Computed values

When a Ga atom (bonded to 4 O; 3.26 Å from the defect) at interstitial H (charge -1; as a hydroxyl; nearest metals Ga at 2.4 Å, Ga at 2.4 Å, Zn at 2.6 Å, Ga at 3.2 Å and Ga at 3.3 Å) in amorphous InGaZnO₄ generated with a cooling rate of 3 K/ps is calculated with LAK on r²SCAN geometries (remark: such values missed their lab check; a learned potential made the glass; it may ionize in a larger cell; metals trap two of the electrons, and in HSE06 such forms are almost never as stable as charge +1), the quadrupole coupling C_Q of ⁷¹Ga is -23.9 MHz.

We ran HSE06 on r²SCAN geometries on a Ga atom (bonded to 5 O; 3.91 Å from the defect) at an O vacancy holding two H (charge +2; as one H on metal and a hydroxyl; the missing O was bonded to 1 In, 1 Ga and 2 Zn; nearest metals Zn at 1.9 Å, Zn at 2.0 Å, Ga at 2.2 Å, In at 2.4 Å and Ga at 3.5 Å) in amorphous oxide with a metal composition of In:Ga:Zn = 1:4:1 (remark: such values missed their lab check; a learned potential made the glass; the structure isn't a minimum in HSE06) and found that its quadrupole coupling C_Q of ⁷¹Ga is 22.8 MHz.

When a Ga atom (bonded to 4 O; 3.16 Å from the defect) at interstitial H (charge -1; as H on metal; nearest metals In at 1.9 Å, In at 2.0 Å, Ga at 3.2 Å, Ga at 3.2 Å and In at 3.5 Å) in amorphous In-Ga-O with In:Ga = 1:2 is calculated with LAK on r²SCAN geometries (remark: such values missed their lab check; a learned potential made the glass; usually not the lowest form at this charge; includes a lasting rearrangement of the glass; the sign means little, as η is near 1), the quadrupole coupling C_Q of ⁷¹Ga is -13.6 MHz.

We ran HSE06 on r²SCAN geometries on a Ga atom (with a share of the trapped electrons; neighbours O at 1.92, 1.98 and 2.09 Å; nearest metal Zn at 2.47 Å; 3.84 Å from the defect) at interstitial H (charge -1; as a hydroxyl; nearest metals Ga at 2.5 Å, Zn at 2.6 Å, Ga at 2.7 Å, Zn at 2.8 Å and Ga at 3.0 Å) in amorphous Ga-Zn-O with Ga:Zn = 5:1 (remark: such values missed their lab check; a learned potential made the glass; metals trap two of the electrons) and found that its quadrupole coupling C_Q of ⁷¹Ga is -34.9 MHz and its field-gradient asymmetry η is 0.64.

We ran HSE06 on r²SCAN geometries on a Ga atom (bonded to 4 O; 3.36 Å from the defect) at an O vacancy holding two H (charge +2; as one H on metal and a hydroxyl; the missing O was bonded to 2 Ga and 1 Zn; nearest metals Ga at 1.7 Å, Ga at 1.9 Å, Zn at 2.3 Å, Zn at 2.7 Å and Ga at 3.4 Å) in amorphous Ga-Zn-O with Ga:Zn = 1:1 (remark: such values missed their lab check; a learned potential made the glass) and found that its quadrupole coupling C_Q of ⁷¹Ga is 24.6 MHz.

We ran r²SCAN on a Ga atom (bonded to 5 O; 2.49 Å from the defect) at an O vacancy with two H 4.2 and 7.2 Å away (charge +2; as one H on metal and a hydroxyl; the missing O was bonded to 3 Ga; the metals nearest to the vacant site are Ga at 1.9 Å, Ga at 2.2 Å, Ga at 2.3 Å, Ga at 3.0 Å and Ga at 3.0 Å) in amorphous In-Ga oxide (In:Ga = 1:5) (remark: such values missed their lab check; a learned potential made the glass) and found that its quadrupole coupling C_Q of ⁷¹Ga is -34.4 MHz and its field-gradient asymmetry η is 0.33.

When a Ga atom (neighbours O at 1.82, 1.87 and 1.89 Å; H at 1.59 Å; nearest metal Zn at 2.95 Å; 1.59 Å from the defect) at an O vacancy holding one H (charge +1; as H on metal; the missing O was bonded to 2 Ga and 1 Zn; nearest metals Ga at 1.9 Å, Zn at 2.0 Å, Ga at 2.5 Å, Ga at 2.5 Å and Zn at 3.5 Å) in amorphous Ga-Zn oxide (Ga:Zn = 2:1) is calculated with HSE06 on r²SCAN geometries (remark: such values missed their lab check; a learned potential made the glass; includes a lasting rearrangement of the glass), the quadrupole coupling C_Q of ⁷¹Ga is -13.1 MHz and the field-gradient asymmetry η is 0.70.

When a Ga atom (bonded to 4 O; 2.79 Å from the defect) at interstitial H (charge +1; as a hydroxyl; nearest metals Ga at 2.4 Å, Zn at 2.5 Å, Ga at 2.8 Å, Zn at 2.9 Å and Ga at 3.1 Å) in amorphous oxide with a metal composition of In:Ga:Zn = 3:2:1 is calculated with LAK on r²SCAN geometries (remark: such values missed their lab check; a learned potential made the glass; the sign means little, as η is near 1), the quadrupole coupling C_Q of ⁷¹Ga is -8.4 MHz.

We ran LAK on r²SCAN geometries on a Ga atom (bonded to 4 O; 3.71 Å from the defect) at an O vacancy holding one H (charge +1; as H on metal; the missing O was bonded to 4 In; nearest metals In at 2.0 Å, In at 2.0 Å, In at 2.3 Å, In at 3.6 Å and In at 3.6 Å) in amorphous oxide with a metal composition of In:Ga:Zn = 5:1:3 (remark: such values missed their lab check; a learned potential made the glass) and found that its quadrupole coupling C_Q of ⁷¹Ga is -16.0 MHz.

When a Ga atom (with a share of the trapped electrons; neighbours O at 1.85, 1.87 and 1.89 Å; nearest metal In at 2.79 Å; 1.69 Å from the defect) at an O vacancy (charge 0; the missing O was bonded to 2 In and 1 Ga; nearest metals In at 1.6 Å, Ga at 1.7 Å, In at 2.6 Å, In at 3.3 Å and In at 3.6 Å) in amorphous In-Ga oxide (In:Ga = 2:1) is calculated with r²SCAN (remark: such values missed their lab check; a learned potential made the glass; the sign means little, as η is near 1), the quadrupole coupling C_Q of ⁷¹Ga is 10.2 MHz and the field-gradient asymmetry η is 0.77.

When a Ga atom (bonded to 4 O; 3.90 Å from the defect) at an O vacancy holding one H (charge -1; as H on metal; the missing O was bonded to 1 In and 2 Ga; nearest metals In at 1.8 Å, Ga at 1.8 Å, Ga at 2.4 Å, Zn at 2.8 Å and In at 2.9 Å) in amorphous oxide with a metal composition of In:Ga:Zn = 2:3:1 is calculated with LAK on r²SCAN geometries (remark: such values missed their lab check; a learned potential made the glass; metals trap two of the electrons, and in HSE06 such forms are almost never as stable as charge +1), the quadrupole coupling C_Q of ⁷¹Ga is 7.2 MHz.

We ran HSE06 on r²SCAN geometries on a Ga atom (bonded to 4 O at 1.82 to 2.00 Å) in amorphous oxide with a metal composition of In:Ga:Zn = 3:1:1 (defect-free, quenched sample 5) (remark: such values missed their lab check; a learned potential made the glass) and found that its quadrupole coupling C_Q of ⁷¹Ga is 25.1 MHz.

We ran HSE06 on r²SCAN geometries on a Ga atom (bonded to 4 O; to 5 O without the defect; 3.94 Å from the defect) at an O vacancy with one H 3.0 Å away (charge -1; as H on metal; the missing O was bonded to 3 Ga; the metals nearest to the vacant site are Ga at 1.0 Å, Ga at 1.8 Å, Ga at 2.5 Å, Ga at 3.0 Å and Ga at 3.2 Å) in amorphous Ga2O3 (remark: such values missed their lab check; a learned potential made the glass; metals trap two of the electrons; includes a lasting rearrangement of the glass) and found that its quadrupole coupling C_Q of ⁷¹Ga is 16.4 MHz.

We ran r²SCAN on a Ga atom (with a share of the trapped electrons; neighbours O at 1.89, 1.97 and 2.02 Å; H at 2.05 Å; nearest metal Ga at 2.40 Å; 1.69 Å from the defect) at an O vacancy holding one H (charge -1; as H on metal; the missing O was bonded to 1 In and 2 Ga; nearest metals Ga at 1.7 Å, Ga at 2.1 Å, Ga at 2.5 Å, In at 3.2 Å and In at 3.4 Å) in amorphous oxide with a metal composition of In:Ga:Zn = 1:2:1 (remark: such values missed their lab check; a learned potential made the glass; metals trap two of the electrons, and in HSE06 such forms are almost never as stable as charge +1; includes a lasting rearrangement of the glass) and found that its quadrupole coupling C_Q of ⁷¹Ga is -32.8 MHz and its field-gradient asymmetry η is 0.26.

We ran LAK on r²SCAN geometries on a Ga atom (neighbours O at 1.80, 1.84 and 1.85 Å; H at 1.68 Å; nearest metal Zn at 2.93 Å; 1.68 Å from the defect) at an O vacancy holding one H (charge +1; as H on metal; the missing O was bonded to 1 Ga and 2 Zn; nearest metals Ga at 1.8 Å, Zn at 1.9 Å, Zn at 2.6 Å, Zn at 3.4 Å and Ga at 3.4 Å) in amorphous Ga-Zn oxide (Ga:Zn = 1:2) (remark: such values missed their lab check; a learned potential made the glass) and found that its quadrupole coupling C_Q of ⁷¹Ga is -9.7 MHz and its field-gradient asymmetry η is 0.63.

When a Ga atom (bonded to 5 O; 3.22 Å from the defect) at interstitial H (charge +1; as a hydroxyl; nearest metals Ga at 2.5 Å, In at 2.6 Å, Ga at 2.6 Å, Ga at 2.7 Å and In at 2.8 Å) in amorphous In-Ga-O with In:Ga = 1:1 is calculated with LAK on r²SCAN geometries (remark: such values missed their lab check; a learned potential made the glass; includes a lasting rearrangement of the glass), the quadrupole coupling C_Q of ⁷¹Ga is -17.9 MHz.

When a Ga atom (bonded to 5 O; 3.76 Å from the defect) at an O vacancy (charge 0; the missing O was bonded to 3 In and 1 Ga; nearest metals In at 1.8 Å, In at 2.0 Å, Ga at 2.1 Å, In at 2.7 Å and Ga at 3.7 Å) in amorphous In-Ga-O with In:Ga = 3:1 is calculated with HSE06 on r²SCAN geometries (remark: such values missed their lab check; a learned potential made the glass; it may ionize in a larger cell), the quadrupole coupling C_Q of ⁷¹Ga is 9.4 MHz.

We ran LAK on r²SCAN geometries on a Ga atom (bonded to 4 O; 3.53 Å from the defect) at an O vacancy holding two H (charge +2; as one H on metal and a hydroxyl; the missing O was bonded to 3 In and 1 Zn; nearest metals Zn at 1.9 Å, In at 2.1 Å, In at 2.2 Å, Ga at 3.7 Å and In at 3.8 Å) in amorphous oxide with a metal composition of In:Ga:Zn = 2:1:2 (remark: such values missed their lab check; a learned potential made the glass; the sign means little, as η is near 1) and found that its quadrupole coupling C_Q of ⁷¹Ga is -15.8 MHz.

We ran LAK on r²SCAN geometries on a Ga atom (bonded to 4 O; 3.58 Å from the defect) at interstitial H (charge -1; as H on metal; nearest metals Zn at 1.6 Å, Zn at 1.9 Å, Ga at 2.5 Å, Zn at 2.6 Å and Ga at 3.0 Å) in amorphous In-Ga-Zn oxide (In:Ga:Zn = 1:1:2) (remark: such values missed their lab check; a learned potential made the glass; usually not the lowest form at this charge) and found that its quadrupole coupling C_Q of ⁷¹Ga is -16.4 MHz.